amorphous-phase InGaZnO4, O atom (bonded to 1 In, 2 Ga and 1 Zn; 2.64 Å from the defect) at an O vacancy holding two H (charge 0; as two H on metals; the missing O was bonded to 2 Ga and 1 Zn; nearest metals Ga at 1.7 Å, Ga at 1.9 Å, Zn at 2.0 Å, Zn at 3.8 Å and In at 3.9 Å) by LAK on r²SCAN geometries (remark: such values missed their lab check; a learned potential made the glass) → ¹⁷O quadrupole coupling C_Q (eQV_zz/h) 3.03 MHz